Simulation summary

compound & symmetry & method & average DOS within approximately ±0.2 eV of the Fermi level [states/eV per atom] & mean Fermi speed [10⁵ m/s] \\
\hline
Sc2TeSe & P-6m2 & HSE06 & 0.447 & 3.927 \\